DFT results

m-ZrO2 (-111) slab in vacuum (P21/c, 6 cation layers), 2 H2O per side, doping 2 Gd_Zr and 1 V_O per 44 Å² cell, dopants in the cation layer under the surface one by r2SCAN+rVV10 (remark: not checked against measurements) => dopant solution energy (bixbyite Gd2O3 consumed, monoclinic ZrO2 formed) 0.425 eV per Gd
freestanding (111)-oriented Hf0.5Zr0.5O2 thin film 6 cation layers thick, cut from the ferroelectric orthorhombic Pca2_1 phase, polar axis c, Hf and Zr in alternate planes, with 1 × (OH⁻ added on the positive face and H⁺ added on the negative face), doped with 2 Gd for Hf and 1 O vacancy per 45 Å² cell, dopants in the outermost cation layer at the polarization's negative face by PBEsol on r2SCAN+rVV10 geometries (remark: not checked against measurements; includes a lasting rearrangement of the host) => dopant solution energy (bixbyite Gd2O3 consumed, monoclinic HfO2 formed) -0.527 eV per Gd
a free-standing (101) film of 6 cation layers cut from anatase (I41/amd) TiO2, 2×1 cell, bare, doped with 2 Gd for Ti and 1 O vacancy per 39 Å² cell, dopants in the middle layers by one-shot HSE06 on r2SCAN+rVV10 orbitals and geometries (remark: not checked against measurements) => solution energy (taking up bixbyite Gd2O3 and giving off rutile TiO2) 1.044 eV per Gd